Calculations on a polar o-phase (Pca21) Hf0.5Zr0.5O2 (011) film with 8 layers of metal ions and vacuum on both sides (polar axis c, Hf and Zr in alternate planes, at +1.5% biaxial strain, with 1 × (OH⁻ added on the positive face and H⁺ added on the negative face) per 39 Å² cell) with one-shot HSE06 on r2SCAN+rVV10 orbitals and geometries (remark: not checked against measurements) yield a surface energy (mean of both faces, relative to the equally strained crystal and free H2O at 0 K) of 1.12 J/m2, an energy relative to the bulk monoclinic (P21/c) phase without strain and free H2O at 0 K of 419.2 meV per cation and a bulk energy change from the unstrained monoclinic (P21/c) phase to the parent crystal at the slab's strain of 82.8 meV per cation.
Calculations on a free-standing (100) film of 6 cation layers cut from monoclinic (P21/c) ZrO2 (with 2 NH3 taken up on each face per 28 Å² cell) with LDA on r2SCAN+rVV10 geometries (remark: not checked against measurements) yield a surface energy (mean of both faces, relative to the crystal and free NH3 at 0 K) of 0.07 J/m2, an E_rel w.r.t. monoclinic P21/c bulk and NH3(g) at 0 K of 21.3 meV per cation and an average adsorption energy E_ads per NH3 molecule, referenced to the clean slab (negative if favourable) of -1.507 eV.
Calculations on an unsupported orthorhombic TiO2(110) film (α-PbO2 type, Pbcn, 2 cation layers) (pristine surface, indexed using lattice parameters 4.5, 5.5 and 4.9 Å) with one-shot HSE06 on r2SCAN+rVV10 orbitals and geometries (remark: not checked against measurements) yield a surface energy (mean of both faces) of 0.84 J/m2.
With PBEsol on r2SCAN+rVV10 geometries, we obtain for a free-standing (201) film of 5 cation layers cut from antipolar orthorhombic (Pbca) HfO2 (indexed on a 10.0 × 5.2 × 5.0 Å cell, bare) (remark: not checked against measurements; it may have no barrier to the lower form; only metastable) a surface energy (mean of both faces) of 1.61 J/m2, a ΔE_tot w.r.t. the bulk P21/c phase of 783.8 meV per cation and an absolute value of the vacuum-level discontinuity across the film of 0.28 eV.
Calculations on the (111) surface plane of titanium silicide (TiSi) (#62) (outer planes as cut: Ti/Si/Ti/Si at depths of 0.0/0.3/0.4/1.0 Å, axes: 6.5 × 3.6 × 5.0 Å) with rev-vdW-DF2 (remark: not checked against measurements) yield a surface energy of 2.52 J/m2.
With r2SCAN+rVV10, we obtain for a freestanding AlN thin film with (0001) orientation and 4 cation layers derived from the wurtzite structure (P63mc) (cell: 2×2, cell area: 33 Å², adsorbates per cell: 3 × (F⁻ on positive face + H⁺ on negative face)) (remark: not checked against measurements) a surface energy (mean of both faces, relative to the crystal and free HF at 0 K) of 0.01 J/m2 and an energy relative to bulk wurtzite (P63mc) and isolated HF at 0 K of 4.0 meV per cation.
With LDA on rescaled PBEsol geometries, we obtain for the (01-16) surface of Co (P63/mmc) (unreconstructed, vicinal to (0001)) (remark: not checked against measurements) a surface energy of 3.14 J/m2. In the lab, Co (Fm-3m) shows a mean surface energy of 2.282 J/m² (high temperature, near melting point).
With PBEsol on r2SCAN+rVV10 geometries, we obtain for an unsupported 12-cation-layer slab model of the (10-10) surface of α-Al2O3 (corundum, R-3c) (indices based on a 4.8 × 4.8 × 13.0 Å unit cell, F substituted for 2 O per 62 Å² on each face, 2 F per O removed) (remark: not checked against measurements) a surface energy (mean of both faces, relative to the crystal and free HF and H2O at 0 K) of 1.05 J/m2, an energy relative to the bulk α (corundum, R-3c) phase and free HF and H2O at 0 K of 167.5 meV per cation, a substitution energy per O replaced with 2 F, relative to the clean slab, with HF as reactant and H2O as by-product (negative if exothermic) of -2.400 eV and an absolute value of the vacuum-level discontinuity across the film of 0.69 eV.
With rev-vdW-DF2, we obtain for the (213) surface plane of Al3Ta intermetallic (#139) (outer planes as cut: Al/Al/Al/Ta at depths of 0.0/0.4/0.7/1.1 Å, axes: 3.8 × 3.8 × 8.6 Å) (remark: not checked against measurements) a surface energy (at mid-range chemical potentials) of 1.92 J/m2, a surface energy (Al-poor limit) of 2.02 J/m2 and a surface energy (Al-rich limit) of 1.82 J/m2.
With RPBE//rev-vdW-DF2, we obtain for the (110) surface plane of rhodium silicide (Rh2Si) (#62) (outer planes as cut: Si/Si/Rh/Rh at depths of 0.0/0.2/0.4/0.8 Å, axes: 5.5 × 3.9 × 7.4 Å) (remark: not checked against measurements) a surface energy (at mid-range chemical potentials) of 1.81 J/m2.
Calculations on the (10-11) surface of Ru (P63/mmc) (unreconstructed, terrace ending in a close pair of planes) with PBEsol (remark: not checked against measurements) yield a surface energy of 3.35 J/m2.
With r2SCAN on r2SCAN+rVV10 geometries, we obtain for a free-standing (100) film of 6 cation layers cut from β (C2/m) Ga2O3 (indexed on a 12.2 × 3.0 × 5.8 Å cell, 2×1 cell, bare) (remark: not checked against measurements) a surface energy (mean of both faces) of 0.68 J/m2, an energy relative to the bulk β (C2/m) phase of 124.2 meV per cation and an absolute value of the vacuum-level discontinuity across the film of 0.00 eV.
With r2SCAN+rVV10, we obtain for a freestanding GaN thin film with (10-10) orientation and 6 cation layers derived from the wurtzite structure (P63mc) (2×1 supercell, 5 H2O adsorbed on each surface per 33 Å² cell) (remark: this method missed its lab check) a surface energy (mean of both faces, relative to the crystal and free H2O at 0 K) of -1.57 J/m2 and an average adsorption energy E_ads per H2O molecule, referenced to the clean slab (negative if favourable) of -1.511 eV.
Calculations on the (111) surface of PtSi (Pnma) (outer planes as cut: Pt/Si/Pt/Si2 at depths of 0.0/0.8/1.1/1.2 Å, axes: 5.7 × 3.6 × 6.0 Å) with RPBE//rev-vdW-DF2 (remark: not checked against measurements) yield a surface energy of 1.00 J/m2.